First-principles data

| compound | case | theory | remark | Arrhenius activation energy of the defect diffusivity (q = +1, 100–400 °C) [eV] | log10 of the frequency factor D0 for diffusion in cm²/s, charge +1, 100–400 °C |
|---|---|---|---|---|---|
| interstitial H in amorphous In-Ga-Zn oxide (In:Ga:Zn = 5:1:6) | 162-atom sample no. 6 | HSE06 + transition-state theory with r2SCAN prefactors | a learned potential made the glass; the activation energy is too high, to judge by measurements | 0.85 | -2.2 |